DFT results

[r2SCAN+rVV10] short-circuited metal-insulator-metal stack (metal: Mo(110), insulator: wurtzite Al₀.₆₇Sc₀.₃₃N(0001)), 8 cation planes thick, ordered alloy with zigzag chains of the rarer cation, bcc Mo strained to fit the film, single domain, with 1/3 F added for each outermost cation at its top interface, polarized away from the top interface, at the interface that the polarization points away from (remark: not checked against measurements; an interface reacted): number of contacts per unit area between film Sc and electrode Mo atoms = 14.5 per nm², minimum Sc(film)–Mo(electrode) interatomic distance d_min = 2.86 Å, mean interfacial bond length between film Sc and electrode Mo = 3.25 Å